formula	symmetry	system	experimental value	method	remark	result
BaScPd2Ga2	P-3m1	-	-	DFT (r2SCAN)	metallic, and in good metals electrons carry most of the heat	electronic thermal conductivity by Wiedemann Franz at 300 K 15 W/(m K); bulk over shear modulus 4.66; longitudinal sound speed 3.63 km/s; transverse sound speed 1.48 km/s; mean sound speed 1.68 km/s; Debye temperature 178 K; minimum lattice thermal conductivity 0.47 W/(m K)
monoclinic C12H12CdI2N2	No. 15	-	-	r2SCAN+rVV10 shifted to the HSE06 gap	-	refractive index at 589 nm (at 41° from c) 2.00; refractive index at 589 nm (along b) 2.07; refractive index at 589 nm (at 49° from a) 2.08
tetragonal Cu6TaTe8V	No. 115	-	-	r2SCAN+rVV10	-	hole mass (in the ab plane) 0.57 m_e; hole mass (along c) 0.54 m_e
triclinic AgCl8H2Ru	No. 2	-	-	r2SCAN+rVV10	-	calculated band gap 0.2 eV
triclinic Cl8Cu2NaZr	No. 2	-	-	r2SCAN+U+rVV10	-	quadrupole coupling size (Cu) 46.1 MHz; highest NQR line (Cu) 24.0 MHz; field gradient Vzz (Zr) -7.07 ×10²¹ V/m²; field gradient's asymmetry (Zr) 0.54; quadrupole coupling size (Zr) 30.1 MHz; highest NQR line (Zr) 8.59 MHz
orthorhombic FeLi3N2	No. 72	-	-	DFT (r2SCAN)	-	elastic constant (C44) 53.1 GPa; elastic constant (C55) 54.2 GPa; elastic constant (C66) 53.4 GPa
CaYIr4	F-43m	-	-	DFT (r2SCAN)	metallic, and in good metals electrons carry most of the heat	bulk over shear modulus 2.60; longitudinal sound speed 4.64 km/s; transverse sound speed 2.34 km/s; mean sound speed 2.63 km/s; Debye temperature 299 K; minimum lattice thermal conductivity 0.76 W/(m K)
monoclinic EuO8RbSe2	No. 12	recoil-free γ-ray resonance absorption by europium-151	-	DFT (r2SCAN)	-	isomer shift against EuF3 (Eu) 1.3 mm/s
tetragonal F12In4Na	No. 139	-	-	DFT (r2SCAN)	-	nearest neighbours (In–F) 2.10 Å; nearest neighbours (Na–F) 2.48 Å
gersdorffite (AsNiS)	No. 198	-	-	DFT (r2SCAN)	-	magnetisation 0.046 T; spin polarisation at Fermi level -40 %
orthorhombic Hf4InZr3	No. 71	-	-	DFT (r2SCAN)	-	states at the Fermi level per eV per atom of its element (Hf 5d) 0.84; states at the Fermi level per eV per atom of its element (Zr 4d) 1.02; states at the Fermi level per eV per atom of its element (In 5s) 0.026; states at the Fermi level per eV per atom of its element (In 5p) 0.33
hexagonal GaN5Sr6	No. 193	-	-	r2SCAN shifted to the HSE06 gap	-	refractive index at 589 nm (across c) 2.61; refractive index at 589 nm (along c) 2.47
trigonal InSnY	No. 156	-	-	DFT (r2SCAN)	-	electrons per atom (filled shells, Sn 5s) 1.3; band centre from the Fermi level (filled shells, Sn 5s) -8.28 eV; electrons per atom (filled shells, Sn 5p) 2.8; band centre from the Fermi level (filled shells, Sn 5p) -3.29 eV
ZnCrPa2O8	C2/m	-	-	DFT (r2SCAN)	-	electron effective mass 11.00 electron masses
cubic Al7Ta	No. 225	-	-	DFT (r2SCAN)	-	states at the Fermi level 0.52 per eV per atom
Bi4Ta3O14	C2/c	-	-	DFT (r2SCAN)	-	mean Bader basin volume (Bi) 17.3 Å³; mean Bader basin volume (Ta) 9.1 Å³; mean Bader basin volume (O) 14.1 Å³
orthorhombic TeTi2Zr	No. 63	-	-	DFT (r2SCAN)	-	states at the Fermi level 0.59 per eV per atom
tetragonal Mg5PdSn	No. 123	recoil-free γ-ray resonance absorption by tin-119	-	DFT (r2SCAN)	-	isomer shift against CaSnO3 or SnO2 (Sn) 1.94 mm/s; quadrupole splitting (Sn) -1.03 mm/s; field gradient Vzz (Sn) 12.4 ×10²¹ V/m²; field gradient's asymmetry (Sn) 0.00
CoNi2Ga6	P-3m1	-	-	DFT (r2SCAN)	-	states at the Fermi level 0.47 per eV per atom
monoclinic Ag2Bi2In	No. 11	-	-	r2SCAN+rVV10	-	electrons per atom (filled shells, Bi 6s) 1.9; band centre from the Fermi level (filled shells, Bi 6s) -10.92 eV; electrons per atom (filled shells, Bi 6p) 3.2; band centre from the Fermi level (filled shells, Bi 6p) -2.94 eV
cubic CeH6NaOs	No. 216	-	-	hybrid DFT (HSE06)	-	calculated least direct gap 3.40 eV
monoclinic AlNiV3	No. 11	-	-	DFT (r2SCAN)	-	mean Bader charge (V) 0.27 e; mean Bader charge (Ni) -1.54 e; mean Bader charge (Al) 0.73 e
hexagonal FrPo2Sc	No. 194	-	-	r2SCAN+rVV10	-	field gradient Vzz (Fr) -30.3 ×10²¹ V/m²; field gradient's asymmetry (Fr) 0.00; field gradient Vzz (Sc) -0.061 ×10²¹ V/m²; field gradient's asymmetry (Sc) 0.00; quadrupole coupling size (Sc) 0.324 MHz; highest NQR line (Sc) 0.069 MHz
monoclinic BiTe6Tl3Tm2	No. 12	-	-	r2SCAN+rVV10	4f levels left out	energy above hull 5 meV/atom; density 7.87 g/cm³; formation energy with spin-orbit coupling -0.864 eV/atom
monoclinic S6Sb2Tl3Y	No. 12	-	-	r2SCAN+rVV10 shifted to the HSE06 gap	-	refractive index at long wavelengths 3.40; electronic permittivity 11.5; refractive index at 589 nm 4.31; birefringence at long wavelengths 0.041; birefringence at 589 nm 0.148; onset of direct absorption at 1 per μm 1.60 eV
monoclinic Ce4N2Se3	No. 15	-	-	DFT (r2SCAN)	-	electrons per atom (filled shells, Ce 5d) 1.5; band centre from the Fermi level (filled shells, Ce 5d) -3.60 eV; electrons per atom (filled shells, Ce 4f) 1.2; band centre from the Fermi level (filled shells, Ce 4f) -0.57 eV; electrons per atom (filled shells, N 2p) 3.8; band centre from the Fermi level (filled shells, N 2p) -3.10 eV
orthorhombic As2CaRh5	No. 71	-	-	DFT (r2SCAN)	-	permittivity at 633 nm (ε1) -4.7; permittivity at 633 nm (ε2) 21
monoclinic CuO8S2Zn	No. 14	-	-	DFT (r2SCAN)	-	electron density of states mass 13 m_e; effective density of conduction states at 300 K 1.2e+21 per cm³; distance to the next conduction band of its spin 3.70 eV; hole mass 3.8 m_e; hole density of states mass 6.1 m_e; effective density of valence states at 300 K 3.8e+20 per cm³
rhombohedral GaPdSc4Zn2	No. 166	-	-	DFT (r2SCAN)	-	elastic constant (C11) 164 GPa; elastic constant (C12) 62.1 GPa; elastic constant (C13) 48.7 GPa; elastic constant (C33) 179 GPa; elastic constant (C44) 43.9 GPa; elastic constant (C14) -19.2 GPa
Rb2AgZnF6	I4/mmm	-	-	r2SCAN shifted to the HSE06 gap	-	refractive index at 589 nm (across c) 2.22; refractive index at 589 nm (along c) 1.82
τ-Al3B6Co20	-	-	saturation moment per atom 0.41 μB (Cr23C6 type)	r2SCAN + SOC	-	spin magnetisation 0.97 T
Li2AgCuS2	Ibam	-	-	r2SCAN shifted to the HSE06 gap	-	refractive index at 589 nm (along a) 2.37; refractive index at 589 nm (along b) 2.39; refractive index at 589 nm (along c) 2.39